[r2SCAN meta-GGA] a-Ta0.57Ge0.43O2.285 (remark: a learned potential made the glass): low-frequency dielectric constant = 12.451
[r2SCAN meta-GGA] amorphous Hf90Mg10 oxynitride with 15% N (remark: a learned potential made the glass): low-frequency dielectric constant = 20.563
[r2SCAN meta-GGA] amorphous Si88Al7Ca5 oxynitride with 51% N (remark: a learned potential made the glass): low-frequency dielectric constant = 7.231
[r2SCAN meta-GGA] amorphous Ge40S60 (remark: a learned potential made the glass): low-frequency dielectric constant = 10.092
[r2SCAN meta-GGA] a-In0.8Sn0.2Ox (remark: a learned potential made the glass): low-frequency dielectric constant = 16.919
[r2SCAN meta-GGA] a-In0.5Hf0.24Zn0.14Sn0.12O1.61 (remark: a learned potential made the glass): low-frequency dielectric constant = 17.608
[r2SCAN meta-GGA] a-Zr0.37Y0.33La0.3O1.685 (remark: a learned potential made the glass): low-frequency dielectric constant = 22.621
[r2SCAN meta-GGA] a-As0.27Sb0.23Se0.5 (remark: a learned potential made the glass): low-frequency dielectric constant = 20.313
[r2SCAN meta-GGA] a-Ti0.86Ta0.14O2.07 (remark: a learned potential made the glass): low-frequency dielectric constant = 28.330
[r2SCAN meta-GGA] a-Si0.76P0.24O2.12 (remark: a learned potential made the glass): low-frequency dielectric constant = 4.170
[r2SCAN meta-GGA] a-Ta0.54Al0.29Bi0.09Ti0.08O2.08 (remark: a learned potential made the glass): low-frequency dielectric constant = 15.580
[r2SCAN meta-GGA] a-Ge0.31Si0.35Se0.34 (remark: a learned potential made the glass): low-frequency dielectric constant = 13.030
[r2SCAN meta-GGA] a-Al0.95Hf0.05O1.52 (remark: a learned potential made the glass): low-frequency dielectric constant = 8.562
[r2SCAN meta-GGA] a-Ge0.44Se0.56 (remark: a learned potential made the glass): low-frequency dielectric constant = 16.309
[r2SCAN meta-GGA] a-Hf0.67Ti0.23Nb0.1O2.05 (remark: a learned potential made the glass): low-frequency dielectric constant = 21.116
[r2SCAN meta-GGA] a-Ge0.22As0.14Te0.11Se0.53 (remark: a learned potential made the glass): low-frequency dielectric constant = 10.179
[r2SCAN meta-GGA] a-Ge0.13Si0.27Te0.6 (remark: a learned potential made the glass): low-frequency dielectric constant = 12.390
[r2SCAN meta-GGA] amorphous Ge34Te50S16 (remark: a learned potential made the glass): low-frequency dielectric constant = 21.966
[r2SCAN meta-GGA] a-Ge0.35Te0.52S0.13 (remark: a learned potential made the glass): low-frequency dielectric constant = 20.797
[r2SCAN meta-GGA] a-In0.67Sn0.33O1.67 (remark: a learned potential made the glass): low-frequency dielectric constant = 16.339
[r2SCAN meta-GGA] a-(SiO2)0.684(B2O3)0.191(P2O5)0.125 (remark: a learned potential made the glass): low-frequency dielectric constant = 3.974
[r2SCAN meta-GGA] a-Sn0.58In0.42O1.79 (remark: a learned potential made the glass): low-frequency dielectric constant = 14.325
[r2SCAN meta-GGA] amorphous silicon aluminum magnesium boron oxynitride (Al/(Si+Al+Mg+B) = 0.13, Mg/(Si+Al+Mg+B) = 0.1, B/(Si+Al+Mg+B) = 0.08, N/(N+O) = 0.07) (remark: a learned potential made the glass): low-frequency dielectric constant = 5.006
[r2SCAN meta-GGA] a-Al0.57Ge0.31Y0.12O1.655 (remark: a learned potential made the glass): low-frequency dielectric constant = 9.131
[r2SCAN meta-GGA] a-In0.42Ga0.28Sn0.19Zn0.11O1.54 (remark: a learned potential made the glass): low-frequency dielectric constant = 14.766
[r2SCAN meta-GGA] a-Ge0.2Sb0.27Se0.53 (remark: a learned potential made the glass): low-frequency dielectric constant = 23.076
[r2SCAN meta-GGA] a-Si0.95Ba0.05O1.95 (remark: a learned potential made the glass): low-frequency dielectric constant = 4.601
[r2SCAN meta-GGA] amorphous Ta56Pb29Ti8Ge7 oxide (remark: a learned potential made the glass): low-frequency dielectric constant = 20.352
[r2SCAN meta-GGA] amorphous Si64C29N7 at 2.428 g/cm³ (remark: a learned potential made the glass): low-frequency dielectric constant = 16.000
[r2SCAN meta-GGA] a-Ta0.7Ge0.16Pb0.09Ti0.05O2.26 (remark: a learned potential made the glass): low-frequency dielectric constant = 19.794
[r2SCAN meta-GGA] amorphous hafnium scandium zirconium oxynitride (Sc/(Hf+Sc+Zr) = 0.34, Zr/(Hf+Sc+Zr) = 0.26, N/(N+O) = 0.29) (remark: a learned potential made the glass): low-frequency dielectric constant = 24.384
[r2SCAN meta-GGA] a-Al0.52Nb0.25Ta0.23O1.98 (remark: a learned potential made the glass): low-frequency dielectric constant = 15.229